crystal & space group & case & functional & remark & γ$_{surf}$ [J/m2] \\
\hline
ordered TlSe$_{0.5}$S$_{0.5}$(011) & Fmmm, no. 69 & - & r2SCAN & - & 0.20 \\
AlC$_4$N$_2$H$_4$Br$_3$(11$\bar{1}$) & C2/c, no. 15 & - & r2SCAN+D4 & - & 0.10 \\
La$_3$Te$_4$(211) & I$\bar{4}$3d, no. 220 & - & r2SCAN & - & 0.49 \\
LiNbO3-type SnZnO$_3$(01$\bar{1}$5) & R3c, no. 161 & - & r2SCAN & may be polar & 1.65 \\
CuLaSbO(102) & P4/nmm, no. 129 & - & r2SCAN & - & 0.62 \\
Sn$_{16}$Cd$_7$Be$_8$SrP$_{32}$(211) & P$\bar{4}$, no. 81 & - & r2SCAN & may be polar & 0.84 \\
Al$_2$Mg$_{10}$Ba(111) & Fmmm, no. 69 & - & r2SCAN & - & 0.73 \\
Ta$_{11}$ZrSi$_{24}$(001) & C2, no. 5 & - & r2SCAN & - & 2.21 \\
CoNb$_4$Si(111) & P4/mcc, no. 124 & spin polarisation off & PBEsol & - & 2.80 \\
Ta3MoCo2 & Fmm2 & (101) surface, no spin & r2SCAN & - & 3.06 \\
Cd$_{12}$RhAs$_{23}$(01$\bar{1}$) & P1, no. 1 & - & r2SCAN+rVV10 & - & 0.67 \\
sulvanite Cu3NbS4 & P-43m & (111) surface & r2SCAN & may be polar & 0.68 \\